Calculated properties

Q: What does r2SCAN+rVV10 give for melt-quenched amorphous As29Ge23S24Se24 (remark: a learned potential made the glass; this method failed its lab check; its conductivities tend to be low)?
A: The Allen–Feldman (AF) thermal conductivity at T = 300 K is 0.168 W/m-K and the thermal diffusivity α at 300 K is 0.119 mm²/s.